Calculated properties

transition-state theory on rev-vdW-DF2//r2SCAN+rVV10 gives Si3H8 adsorbed on methylated amorphous SiO2 with 2.8 × 10¹⁴ Si-CH3/cm² and 1.4 × 10¹⁴ OH/cm² (SiOCH model) (1.45 nm² cell) (remark: not checked against measurements; one patch of a glass that a learned potential made; the slab may have a lower form) a log10 of the first-order rate constant for molecular desorption in s⁻¹ at 150 °C of 12.2.